Computed values

1. initially bare Si(100), with buckled dimers (p(2×2)), then modified (added H: 13.5 per nm²), recoil ejection of H from the surface, kick along the outward normal to the H atom, which has 1 H-Si bond to the surface and is outermost, 1.18 nm² cell at 0 K, one trajectory after a recoil of 4.337 eV: r2SCAN molecular dynamics highest force resisting the escape of H from the surface 2.79 eV/Å, H height change z − z_0 at the peak restoring force 0.89 angstrom, polar emission angle as the H comes clear of the surface 45 degrees, lateral kinetic energy of the H atom as it clears the surface 0.24 eV, slab KE as H clears the surface 0.05 eV, greatest atomic displacement in the substrate at the instant the recoiling H escapes 0.09 angstrom
2. hydroxylated m-ZrO2 (001) with bridging OH at 7.5 per nm², recoil ejection of H from the surface, kick along the outward normal to the H atom, which has 1 H-O bond to the surface and is outermost, 1.07 nm² cell at 0 K, one trajectory after a recoil of 6.695 eV: r2SCAN molecular dynamics highest force resisting the escape of H from the surface 5.29 eV/Å, H height change z − z_0 at the peak restoring force 0.71 angstrom, polar emission angle as the H comes clear of the surface 55 degrees, lateral kinetic energy of the H atom as it clears the surface 0.93 eV, slab KE as H clears the surface 0.10 eV, greatest atomic displacement in the substrate at the instant the recoiling H escapes 0.19 angstrom